In-Ga-O in the amorphous phase (In:Ga at. ratio 1:1), O atom (bonded to 3 In and 1 Ga; 3.25 Å from the defect) at an O vacancy holding one H (charge +1; as H on metal; the missing O was bonded to 2 In and 2 Ga; nearest metals Ga at 2.1 Å, In at 2.2 Å, Ga at 2.4 Å, In at 2.9 Å and In at 3.4 Å) by LAK on r2SCAN geometries (remark: such values missed their lab check; a learned potential made the glass; the structure isn't a minimum in HSE06) -> oxygen-17 quadrupolar coupling C_Q 2.57 MHz
amorphous 10:1:1 indium-gallium-zinc oxide, O atom (bonded to 3 In and 1 Zn; 2.80 Å from the defect) at interstitial H (charge -1; as H on metal; nearest metals Ga at 1.6 Å, In at 2.9 Å, In at 3.1 Å, Zn at 3.2 Å and In at 3.3 Å) by r2SCAN (remark: such values missed their lab check; a learned potential made the glass; the structure isn't a minimum in HSE06; usually not the lowest form at this charge) -> oxygen-17 quadrupolar coupling C_Q 2.78 MHz, asymmetry ηQ of the quadrupole coupling tensor 0.48